First-principles data

Q: What does PBEsol give for GeSi7C7Sn (Cm, no. 8)?
A: The density of states within about 0.4 eV of the Fermi level is 0.081 states/eV per atom.

Task: estimate the MS1 result for a neutral mercury vacancy (VHg) (site 1 of 2) in ordered Cd0.25Hg0.75Te (I-42m, no. 121) (32-atom supercell, referenced to the pure elements) (remark: doubtful: it includes the strain energy of another functional's geometry).
Answer: formation energy 1.80 eV

Task: estimate the HSE12 result for the (110) surface of Ni3Ga2Al (P4/mmm) (8.1 Å film) (remark: doubtful: it includes the strain energy of another functional's geometry).
Answer: surface energy 1.49 J/m²

Task: estimate the PBEsol result for Te substituting for Sb (next to 1 In and 5 Sn) in InSn2Sb3 (I4/mmm) (1 in 15).
Answer: density of states within about 0.4 eV of the Fermi level 0.465 states/eV per atom

Q: What does PBEsol+SOC give for the (001) surface of rock-salt CrN (Fm-3m) (18.2 Å film) (remark: not the ground state)?
A: The magnetic moment is 1.25 μB per atom.

Task: estimate the r2SCAN result for an ordered Cd0.8Hg0.2S0.8Te0.2(010) slab (Cm, no. 8) (slab thickness = 6.3 Å).
Answer: theoretical smallest direct gap 1.867 eV

Q: What does PBEsol+DMFT give for MnGa2O4 (C2/m, no. 12) (remark: not the ground state)?
A: The largest lasting moment of a d shell in the paramagnet is 4.850 μB and the largest instantaneous moment of a d shell is 4.865 μB.

Task: estimate the PET-OMat-S (machine-learned potential) result for a tungsten atom occupying a molybdenum lattice site (W_Mo) (8-fold site) in V4Mo3Co (P4/mmm, no. 123) (1 out of 12).
Answer: substitution energy 0.09 eV

Task: estimate the BLYP result for Pd substituting for Si in A15 Mo3Si (Pm-3n) (1 in 8).
Answer: density of states within about 0.4 eV of the Fermi level 0.502 states/eV per atom

Task: estimate the r2SCAN result for neutral selenium on the boron site (SeB) in Y5BSe4 (I4/m, no. 87) (40-atom supercell, referenced to the pure elements) (remark: doubtful).
Answer: formation energy -2.75 eV

Task: estimate the HSE12s result for AgGa4Al3 (C2/m, no. 12).
Answer: density of states within about 0.2 eV of the Fermi level 0.382 states/eV per atom

Q: What does PBEsol give for ordered Mg0.5Cd0.5S0.5Se0.5 (Pmc2_1, no. 26)?
A: The volume is 25.3 Å³ per atom.

Q: What does PBEsol give for TiSiC2 (P3m1) (remark: doubtful)?
A: The electron effective mass is 0.26 electron masses.

Task: estimate the LDA result for a MgY2Sc(110) slab (P4/mmm, no. 123) (slab thickness = 9.9 Å).
Answer: work function 3.25 eV

Task: estimate the rMS-RPBEl result for the neutral oxygen interstitial (O_i) in HfNb2B4 (Immm, no. 71) (35-atom simulation cell).
Answer: density of states within about 0.4 eV of the Fermi level 0.192 states/eV per atom

Task: estimate the optB88-vdW result for a Sr3Al2Ge2(010) slab (Immm, no. 71) (slab thickness = 12.0 Å).
Answer: work function 2.48 eV

Task: estimate the r2SCAN result for a PtPd2Cu(110) slab (Cmcm, no. 63) (slab thickness = 10.8 Å) (remark: doubtful).
Answer: density of states within about 0.2 eV of the Fermi level 1.294 states/eV per atom

Task: estimate the r2SCAN+rVV10 result for the (010) surface of RuRh2Co2Al5 (Cm) (4.1 Å film) (remark: doubtful: it includes the strain energy of another functional's geometry).
Answer: surface energy 2.51 J/m²

Task: estimate the PBEsol result for Mn3RuIn4Sn4 (P4, no. 75).
Answer: magnetic moment 0.64 μB per atom

Task: estimate the r2SCAN result for a zinc atom occupying a silicon lattice site (ZnSi) in NiSi (Pmmn, no. 59) (1 out of 16).
Answer: density of states within about 0.4 eV of the Fermi level 0.216 states/eV per atom

Q: What does PBEsol give for a neutral hafnium vacancy (VHf) (site 5 of 5) in ordered Hf3In0.75Ga0.25 (P4/mmm, no. 123) (32-atom supercell, referenced to the pure elements)?
A: The formation energy is 2.27 eV.

Task: estimate the HSE06 result for a BaGaSnSb3(010) slab (P2_1/m, no. 11) (slab thickness = 9.0 Å) (remark: doubtful: this k-mesh is coarse for a metal).
Answer: electron affinity 3.99 eV

Q: What does HSE06 give for a (001)-oriented film of LiCaAs (thickness ≈ 8 Å, Cd substituted for the outermost Ca)?
A: The theoretical smallest direct gap is 1.542 eV.

Task: estimate the r2SCAN result for IrBiS (Pca2_1, no. 29).
Answer: hole mass (harmonic mean over directions) 0.478 m_e